Simulation summary

We ran PBEsol ΔSCF on r2SCAN+rVV10 geometries on a surface Ru atom (bonded to 9 Ru, and to C and Ru of the adsorbate; 0.2 Å above the adsorbate-free surface's top heavy atom; one of 2 alike) beside reacted RuCpEt(CO)2 (split into C8H10ORu (on Ru) and CO (on Ru)) on bare Ru(0001) (coverage 0.99 per nm²) (remark: its lab check passed, but had no case like this; other products may be lower) and found that its binding energy of the Ru 3d5/2 photoemission line (zero at the Fermi level, calibrated using one measured line) is 279.75 eV and its XPS chemical shift of Ru 3d5/2 from the substrate component is -0.24 eV.